We ran r2SCAN meta-GGA on wolframite-type zinc molybdate (remark: doubtful: two programs disagree under PBEsol) and found that its extinction coefficient at 193 nm is 0.876.